Calculated properties

monoclinic HfO2, W incorporated on the Hf sublattice neighboring La incorporated on the Hf sublattice, most favourable atomic arrangement for each defect charge by HSE (remark: not checked against measurements) => relaxation volume of the defect with charge -1, electron chemical potential at the VBM 11.9 Å3, relaxation volume ΔV_rel of the -1 charge state, Fermi energy at the conduction band edge 11.8 Å3